DFT results

Q: What does DFT (PBEsol) give for Ru3Co6Cu5 (space group P3m1) (-0.5% uniaxial strain along [0001])?
A: The avg. transverse strain εT is 0.118 %.